tetragonal (P42/nmc) HfO₂ with uncompensated O vacancies on 1.56% of the O sites, clamped to the polar phase's (111) plane at +2% biaxial strain, in its own lowest orientation, Hf32O63 cell by r²SCAN+rVV10 (remark: the tetragonal cell is distorted, and is tetragonal only on average) → unit-cell volume per cation site 33.44 Å3, σ_in-plane, mean (+ tensile, − compressive) 0.8 GPa
polar orthorhombic (Pca21) Hf0.5Zr0.5O2 with Sc on 6.25% of the cation sites and compensating vacancies on 1.56% of the O sites, (001) film at +2% biaxial strain, one quasi-random Hf15Zr15Sc2O63 cell, lowest unconstrained path found for polarization reversal in 32 formula units by r²SCAN+rVV10 → V/N_cation at the transition state 34.64 Å3, theoretical E_g (at the transition state) 4.03 eV
polar Pca2₁ Hf₀.₅Zr₀.₅O₂ containing Ba on 3.12% of cation sites together with compensating O-site vacancies on 1.56% of O sites, (001) film at +1% biaxial strain, one quasi-random Zr16Hf15BaO63 cell by r²SCAN+rVV10 → unit-cell volume per cation site 34.31 Å3, mean polar off-site displacement of the anion sublattice from fluorite 0.279 Å, σ_in-plane, mean (+ tensile, − compressive) 4.2 GPa
wurtzite GaN with Mg on 4.17% of the cation sites and Si on 4.17% of the cation sites, stress-free, one quasi-random Ga44Mg2Si2N48 cell by r²SCAN+rVV10 → unit-cell volume per cation site 22.51 Å3, lattice parameter ratio c/a 1.628, average internal structural parameter u 0.3769
Al₀.₇₅Sc₀.₂₅N (wurtzite), Ga content 8.33% of cation sites, (0001) film at +2% biaxial strain, one quasi-random Al32Sc12Ga4N48 cell, lowest unconstrained path found for polarization reversal in 48 formula units by r²SCAN+rVV10 → V/N_cation at the transition state 23.03 Å3, c/a ratio at the saddle point 1.496, theoretical E_g (at the transition state) 3.06 eV
polar o-phase ZrO₂ with Si replacing 6.25% of the cations plane by plane, in adjacent cation planes normal to its b axis, stress-free, Zr30Si2O64 cell, uniform polarization reversal with oxygen crossing the cation planes, through Pbcm by r²SCAN+rVV10 → V/N_cation at the transition state 33.09 Å3, theoretical E_g (at the transition state) 4.01 eV
antipolar orthorhombic (Pbca) Hf0.5Zr0.5O2 with Mg on 3.12% of the cation sites and compensating vacancies on 1.56% of the O sites, stress-free, one quasi-random Zr16Hf15MgO63 cell by r²SCAN+rVV10 → unit-cell volume per cation site 33.28 Å3
halite-type Al₀.₇₅Sc₀.₂₅N with indium replacing 8.33% of the host cations, stress-free, one quasi-random Al32Sc12In4N48 cell by r²SCAN+rVV10 → unit-cell volume per cation site 18.89 Å3
tetragonal (P42/nmc) Hf0.5Zr0.5O2, clamped to the polar phase's (011) plane at 0% biaxial strain, in its own lowest orientation, one quasi-random Hf16Zr16O64 cell by r²SCAN+rVV10 → unit-cell volume per cation site 33.56 Å3, σ_in-plane, mean (+ tensile, − compressive) 1.6 GPa
GaN (wurtzite), Dy content 33.3% of cation sites, stress-free, one quasi-random Ga32Dy16N48 cell by r²SCAN+rVV10 → unit-cell volume per cation site 26.51 Å3, lattice parameter ratio c/a 1.566, average internal structural parameter u 0.3882
Gd,Ga-codoped polar orthorhombic (Pca2_1) ZrO₂ with Gd on 6.25% and Ga on 6.25% of the cation sites and compensating vacancies on 3.12% of the O sites, stress-free, one quasi-random Zr28Gd2Ga2O62 cell by r²SCAN+rVV10 → unit-cell volume per cation site 34.22 Å3, mean polar off-site displacement of the anion sublattice from fluorite 0.241 Å
layered hexagonal AlN co-doped with 12.5 cat% Zn and 4.17 cat% Mo, held flat, stress-free, one quasi-random Al40Zn6Mo2N48 cell by r²SCAN+rVV10 → unit-cell volume per cation site 20.15 Å3, lattice parameter ratio c/a 1.285
polar Pca2₁ ZrO₂ containing Tb on 6.25% of cation sites together with compensating O-site vacancies on 1.56% of O sites, stress-free, one quasi-random Zr30Tb2O63 cell by r²SCAN+rVV10 → unit-cell volume per cation site 34.36 Å3, mean polar off-site displacement of the anion sublattice from fluorite 0.262 Å
polar orthorhombic (Pca21) Hf0.5Zr0.5O2 with Sc on 3.12% of the cation sites and Ta on 3.12% of the cation sites, stress-free, one quasi-random Hf15Zr15ScTaO64 cell, lowest unconstrained path found for polarization reversal in 32 formula units by r²SCAN+rVV10 → V/N_cation at the transition state 33.12 Å3, theoretical E_g (at the transition state) 4.32 eV
Gd,Ti-codoped polar orthorhombic (Pca2_1) Hf₀.₅Zr₀.₅O₂ with Gd on 6.25% and Ti on 3.12% of the cation sites and compensating vacancies on 1.56% of the O sites, stress-free, one quasi-random Zr15Hf14Gd2TiO63 cell, lowest unconstrained path found for polarization reversal in 32 formula units by r²SCAN+rVV10 (remark: 4f levels left out) → V/N_cation at the transition state 33.86 Å3, theoretical E_g (at the transition state) 3.27 eV
aluminum and tungsten co-doped tetragonal-phase ZrO₂ (P42/nmc), at 12.5% and 6.25% of cation sites, respectively, stress-free, one quasi-random Zr26Al4W2O64 cell by r²SCAN+rVV10 (remark: the tetragonal cell is distorted, and is tetragonal only on average) → unit-cell volume per cation site 33.23 Å3
h-BN-like AlN with 4.17% Sc substitution on the cation sublattice, layers constrained to be planar, stress-free, one quasi-random Al46Sc2N48 cell by r²SCAN+rVV10 → unit-cell volume per cation site 19.67 Å3, lattice parameter ratio c/a 1.255
polar Pca2₁ HfO₂ containing Ba on 3.12% of cation sites together with compensating O-site vacancies on 1.56% of O sites, (111) film at +1% biaxial strain, one quasi-random Hf31BaO63 cell by r²SCAN+rVV10 → unit-cell volume per cation site 33.80 Å3, mean polar off-site displacement of the anion sublattice from fluorite 0.280 Å, σ_in-plane, mean (+ tensile, − compressive) 3.4 GPa
HfO₂ (Pca2₁) doped with Ce at 6.25% of the cation sublattice, (111) film at -2% biaxial strain, one quasi-random Hf30Ce2O64 cell, uniform polarization reversal through the tetragonal structure by r²SCAN+rVV10 (remark: the tetragonal structure is distorted) → V/N_cation at the transition state 33.62 Å3, theoretical E_g (at the transition state) 2.56 eV
tetragonal Hf₀.₅Zr₀.₅O₂ (P42/nmc) whose cation sites are 12.5% La and 6.25% Si and whose O sites are 3.12% vacant for charge compensation, stress-free, one quasi-random Hf13Zr13La4Si2O62 cell by r²SCAN+rVV10 (remark: the tetragonal cell is distorted, and is tetragonal only on average) → unit-cell volume per cation site 34.57 Å3
wz-AlN:Zn,Hf with 16.7% Zn and 16.7% Hf as percentages of all cation sites, (0001) film at -2% biaxial strain, one quasi-random Al32Zn8Hf8N48 cell by r²SCAN+rVV10 → unit-cell volume per cation site 22.09 Å3, lattice parameter ratio c/a 1.633, average internal structural parameter u 0.3787, σ_in-plane, mean (+ tensile, − compressive) -7.5 GPa
Hf₀.₅Zr₀.₅O₂ in the polar orthorhombic Pca2_1 structure with Al replacing 6.25% of the cations and O vacancies on 1.56% (compensating) and 1.56% (uncompensated) of the O sites, stress-free, one quasi-random Hf15Zr15Al2O62 cell, uniform polarization reversal through the tetragonal structure by r²SCAN+rVV10 (remark: the tetragonal structure is distorted) → V/N_cation at the transition state 33.26 Å3, theoretical E_g (at the transition state) 1.46 eV
polar Pca2₁ Hf₀.₅Zr₀.₅O₂ containing Gd on 6.25% of cation sites together with compensating O-site vacancies on 1.56% of O sites, clamped to the polar phase's (111) plane at -3% biaxial strain, in its own lowest orientation, one quasi-random Hf15Zr15Gd2O63 cell by r²SCAN+rVV10 → unit-cell volume per cation site 32.90 Å3, σ_in-plane, mean (+ tensile, − compressive) -12.2 GPa
t-phase ZrO₂ (space group P42/nmc) with 6.25 cation% Ge, clamped to the polar phase's (001) plane at +1% biaxial strain, in its own lowest orientation, one quasi-random Zr30Ge2O64 cell by r²SCAN+rVV10 (remark: the tetragonal cell is distorted, and is tetragonal only on average) → unit-cell volume per cation site 34.33 Å3, σ_in-plane, mean (+ tensile, − compressive) 3.4 GPa
tetragonal P42/nmc Hf₀.₅Zr₀.₅O₂ with Al substituting 12.5% of the cation sites and charge-compensating vacancies on 3.12% of the O sites, clamped to the polar phase's (111) plane at 0% biaxial strain, in its own lowest orientation, one quasi-random Hf14Zr14Al4O62 cell by r²SCAN+rVV10 (remark: the tetragonal cell is distorted, and is tetragonal only on average) → unit-cell volume per cation site 32.84 Å3, σ_in-plane, mean (+ tensile, − compressive) 1.1 GPa
polar orthorhombic (Pca21) ZrO₂ with Sc on 3.12% of the cation sites and Ta on 3.12% of the cation sites, stress-free, one quasi-random Zr30ScTaO64 cell, uniform polarization reversal through the tetragonal structure by r²SCAN+rVV10 → V/N_cation at the transition state 33.87 Å3, theoretical E_g (at the transition state) 4.36 eV
wurtzite Al0.67Sc0.33N with Ga on 16.7% of the cation sites, (0001) film at -3% biaxial strain, one quasi-random Al24Sc16Ga8N48 cell by r²SCAN+rVV10 → unit-cell volume per cation site 22.72 Å3, lattice parameter ratio c/a 1.644, average internal structural parameter u 0.3780, σ_in-plane, mean (+ tensile, − compressive) -10.1 GPa
tetragonal P42/nmc Hf₀.₅Zr₀.₅O₂ with Al substituting 6.25% of the cation sites and charge-compensating vacancies on 1.56% of the O sites, clamped to the polar phase's (001) plane at -1% biaxial strain, in its own lowest orientation, one quasi-random Hf15Zr15Al2O63 cell by r²SCAN+rVV10 → unit-cell volume per cation site 32.70 Å3, σ_in-plane, mean (+ tensile, − compressive) -4.0 GPa
aluminum and tantalum co-doped tetragonal-phase ZrO₂ (P42/nmc), at 6.25% and 6.25% of cation sites, respectively, clamped to the polar phase's (001) plane at 0% biaxial strain, in its own lowest orientation, one quasi-random Zr28Al2Ta2O64 cell by r²SCAN+rVV10 (remark: the tetragonal cell is distorted, and is tetragonal only on average) → unit-cell volume per cation site 33.50 Å3, σ_in-plane, mean (+ tensile, − compressive) -0.7 GPa
AlN (wurtzite), La content 4.17% of cation sites, stress-free, one quasi-random Al46La2N48 cell by r²SCAN+rVV10 → unit-cell volume per cation site 21.45 Å3, lattice parameter ratio c/a 1.603, average internal structural parameter u 0.3818
wurtzite AlN with Nd on 25% of the cation sites, stress-free, one quasi-random Al36Nd12N48 cell, uniform polarization reversal through the layered hexagonal structure by r²SCAN+rVV10 (remark: 4f levels left out) → V/N_cation at the transition state 24.24 Å3, c/a ratio at the saddle point 1.307, theoretical E_g (at the transition state) 1.74 eV
halite-type GaN with ytterbium replacing 33.3% of the host cations, stress-free, one quasi-random Ga32Yb16N48 cell by r²SCAN+rVV10 → unit-cell volume per cation site 22.60 Å3